r2SCAN gives lanthana (La2O3) (space group P-3m1, No. 164) (A-type structure) an a-axis lattice constant of 3.933 angstrom and a unit-cell edge length c of 6.125 angstrom. Experimentally, it has a = 3.94, c = 6.13 Å (hexagonal).

scalar-relativistic LDA gives an isolated pair of neutral La and Bi atoms (lowest electronic state found, relative to the separate atoms) (remark: not checked against measurements) an interatomic potential at 0.4 Å of 9699.9 eV, an interatomic potential at 0.45 Å of 6837.1 eV, an interatomic potential at 0.5 Å of 4965.5 eV, an interatomic potential at 0.6 Å of 2723.1 eV, an interatomic potential at 0.7 Å of 1576.9 eV and an interatomic potential at 0.8 Å of 965.0 eV.

r2SCAN predicts that iridium oxide (IrO2) (space group P42/mnm, No. 136) (rutile-type structure, in tension along [100], other stresses relaxed) (remark: run without spin, though a magnetic state lies lower at the highest stress) has a transverse strain ε⊥ orthogonal to [010] and the load under an applied tensile strain of 30% of -2.0 %, a transverse strain ε⊥ orthogonal to [010] and the load under an applied tensile strain of 32.5% of -1.9 %, a transverse strain ε⊥ orthogonal to [010] and the load under an applied tensile strain of 35% of -1.9 % and a transverse strain ε⊥ orthogonal to [010] and the load under an applied tensile strain of 37.5% of -1.9 %.

RPBE//r2SCAN+rVV10 predicts that the reaction OH* + BuSH → SBu* + H2O (BuSH = butanethiol) on disordered RuO2 layer on Ru(0001), with 3.8 OH per nm² (a model of ruthenium's native oxide) (1.57 nm² cell) (remark: r2SCAN+rVV10 missed its lab check on barriers; its electronic state is in doubt; one patch of a glass that a learned potential made) has a surface reaction barrier starting from the adsorbed state of 0.68 eV and an ETS relative to the separated reactants of 0.73 eV.

ωB97M-V//ωB97X-D3(BJ) predicts that the dissociative attachment of a free electron to WF3(NH2) (gas phase, products WF2(NH2)⁻ and F) (remark: not checked against measurements) has a thermochemical onset at 0 K of 4.48 eV.

RPBE gives Au at a substitutional site (AuCu) in copper (Cu) (remark: the same calculation in PBEsol missed its lab check) an elastic dipole P, with Pij = P δij (positive for expansion of the host) of 5.4 eV.

ωB97M-V//ωB97X-D3(BJ) predicts that the gas-phase dissociative ionization e⁻ + Zn(OH)(acac) → Zn(OH)⁺ + acac + 2 e⁻ (acac: acetylacetonato) (remark: not checked against measurements) has a thermochemical onset at 0 K of 12.73 eV.

optB88-vdW//rev-vdW-DF2 predicts that SiCl on the Ru/Si-terminated CsCl-type RuSi(110) surface (remark: the same calculation in rev-vdW-DF2 missed its lab check) has a formation energy taking SiH4(g), HCl(g) and H2(g) as reference states of -1.45 eV.

ωB97X-D3(BJ) predicts that the reactant complex of the gas-phase ligand exchange Ni(acac)2 + AlCl3 → Ni(acac)Cl + Al(acac)Cl2 (triplet; acac: acetylacetonate) has an Al-O internuclear distance for the bond formed in going from reactants to products of 1.80 angstrom and an aluminum-oxygen bond order from Mayer analysis for the bond that the reaction forms of 0.71.

r2SCAN predicts that the wurtzite polymorph of Al0.67Sc0.33N with 2.08 vacancies per 100 cation sites charge-balanced by 2.08 vacancies per 100 N sites (fully relaxed, single Al31Sc16N47 SQS, single domain) has a C11 of 288 GPa, a C12 of 141 GPa, a C13 of 122 GPa, a C33 of 186 GPa and a C44 of 95 GPa.

rev-vdW-DF2 predicts that the reaction star-C4* → CCC* + C* on Co/Si-terminated CoSi(100) (star-C4: three bare carbon atoms around a fourth) has a breaking C–C bond length in the transition state of 2.40 angstrom, an imaginary frequency of the transition state (magnitude, rigid slab) of 260 cm-1, a q_ads(TS), net Bader charge of -3.76 e and a zero-point energy correction to the forward activation energy of -0.07 eV.

rev-vdW-DF2 predicts that the decomposition of adsorbed SiI2N(C(CH3)(NCH3))(CH3) to adsorbed SiIN(C(CH3)(NCH3))(CH3) and adsorbed I over Ni-terminated δ-Ni2Si(100) (indexed with b < a < c) (remark: this method missed its lab check) has an energy barrier for the surface reaction from the adsorbed initial state of 0.06 eV.